Calculated properties

formula; method; remark; result
2D heterostructure antimonene/tungsten disulfide; r2SCAN+rVV10 with HSE06 band edges; this method failed a lab check: barrier for holes; VBM of WS2 relative to antimonene -0.952 eV
MoSeTe on PdS2; r2SCAN+rVV10 with HSE06 band edges; this method failed a lab check: barrier for holes; VBM of PdS2 relative to MoSeTe -1.16 eV
HfSSe on WSe2; r2SCAN+rVV10 with HSE06 band edges; this method failed a lab check: barrier for holes; VBM of WSe2 relative to HfSSe 0.929 eV
Mo0.5W0.5S2 on HfSe2; r2SCAN+rVV10 with HSE06 band edges; this method failed a lab check: barrier for holes; VBM of HfSe2 relative to Mo0.5W0.5S2 0.182 eV
PdSe2 on HfNBr; r2SCAN+rVV10 with HSE06 band edges; this method failed a lab check: barrier for holes; VBM of HfNBr relative to PdSe2 -1.05 eV
2D heterostructure ZrSeS/PtSeS; r2SCAN+rVV10 with HSE06 band edges; this method failed a lab check: barrier for holes; VBM of PtSeS relative to ZrSeS -0.467 eV
2D heterostructure In2Se3-tet/hafnium diselenide; r2SCAN+rVV10 with HSE06 band edges; this method failed a lab check: barrier for holes; VBM of HfSe2 relative to In2Se3-tet -0.379 eV
2D heterostructure bismuth selenide/tungsten sulfoselenide; r2SCAN+rVV10 with HSE06 band edges; this method failed a lab check: barrier for holes; VBM of WSeS relative to Bi2Se3 0.386 eV